Calculated properties

crystal  case  functional  remark  result
otherwise H-covered Si(110)  reaction B2H6(g) → BH3* + BH3(g) (dissociative adsorption) at two bonded surface atoms (bare Si and bare Si), 1.25 nm² cell  rev-vdW-DF2//r2SCAN+rVV10  r2SCAN+rVV10 missed its lab check on barriers; the products lie above the transition state; the saddle covers only part of the step  activation barrier relative to the adsorbed state 0.31 eV; apparent activation energy (TS relative to the separated reactants) -0.02 eV; max(Ej − Ei) over all states i and later states j of the reaction path, including the desorbed state 0.66 eV
alpha-cristobalite SiO2 (101) surface, single silanol coverage 4.9 /nm²  reaction O-Sn(NMe2)3* + O3 → O-Sn(NMe2)2(NMeCH2-OOOH)* (oxidant's insertion; following O-H* + Sn(NMe2)4 → O-Sn(NMe2)3* + HNMe2; the grafted Sn is bonded to one O of the surface), 1.63 nm² surface cell  r2SCAN+rVV10  not checked against measurements; a higher saddle may lie on the way; a lower path may exist; an electron probably moves on adsorption; one determinant describes ozone poorly; the surface has already gained unpaired spins  activation barrier relative to the adsorbed state 0.75 eV; effective energy barrier (largest climb from any state to any later state on the path) 0.75 eV